DFT results

* Ir3 Sc5 (space group P6₃/mcm), neutral Va_Sc (8-fold site), 32-site supercell: TM electronic DOS in a window of about ±0.4 eV centered on the Fermi energy 0.727 states/eV per atom
* Al2 Ba6 Cu3 Ga19 (space group P2), widely separated impurity pair: rev-vdW-DF2 (remark: doubtful) electronic DOS in a window of about ±0.4 eV centered on the Fermi energy 0.349 states/eV per atom
* Cu1 Ni1 Pd4 Sn2 (space group Pmmm), neutral Pd_Sn, 32-site supercell: LDA (remark: doubtful: the average over energy may be far from the value at the Fermi level itself, and can even change the other way) electronic DOS in a window of about ±0.4 eV centered on the Fermi energy 0.511 states/eV per atom
* Hf4Ti3C2N5 (space group R3m), P substituting for N (site 2 of 5), 6.67% P: HSE06 electronic DOS in a window of about ±0.4 eV centered on the Fermi energy 0.252 states/eV per atom
* Ag2 Si2 Yb1 (space group I4/mmm), Pb_Ag, substitution level 1/10: rMS-RPBEl (remark: doubtful) electronic DOS in a window of about ±0.4 eV centered on the Fermi energy 0.241 states/eV per atom
* Ir1 Ru1 S4 (space group P2₁/c): TASK electronic DOS in a window of about ±0.4 eV centered on the Fermi energy 0.462 states/eV per atom
* Ni2 Te3 Ti1 (space group P2₁/m), Nb_Ti, substitution level 1/4: HSE06 electronic DOS in a window of about ±0.4 eV centered on the Fermi energy 0.495 states/eV per atom
* Ag1 Cu6 In1 (space group P6̄m2), neutral Va_Cu (site 2 of 2), 24-site supercell: r²SCAN electronic DOS in a window of about ±0.4 eV centered on the Fermi energy 0.272 states/eV per atom
* alpha-tantalum hemicarbide, Zr_Ta, substitution level 1/18: SCAN+rVV10 electronic DOS in a window of about ±0.4 eV centered on the Fermi energy 0.279 states/eV per atom
* Cu1 Ga3 Ir4 La2 (space group P4̄m2), neutral Va_Ir (site 2 of 3), 30-site supercell: AM05 electronic DOS in a window of about ±0.4 eV centered on the Fermi energy 0.497 states/eV per atom
* Cu1 Ga4 In1 O8 (space group F4̄3m), neutral Cu_Ga, 28-site supercell: HSE06 electronic DOS in a window of about ±0.4 eV centered on the Fermi energy 0.109 states/eV per atom, spin polarization near EF -71.39 %, net spin magnetization integrated over the cell 2 μ_B, max. atomic spin moment ms 0.743 μ_B
* Co5 Ru3 (space group Cmm2), neutral Va_Co (next to 6 Co and 6 Ru), 32-site supercell: PBEsol electronic DOS in a window of about ±0.4 eV centered on the Fermi energy 1.318 states/eV per atom, spin polarization near EF 0.11 %, net spin magnetization integrated over the cell 19.8 μ_B, max. atomic spin moment ms 1.253 μ_B